Formula  Space group  Functional  Ordinary-ray index of refraction at a wavelength of 589 nm  n (E ∥ c, λ = 589 nm)
Al2SnTe  I-42d  r2SCAN+rVV10 shifted to the HSE06 gap  4.23  4.43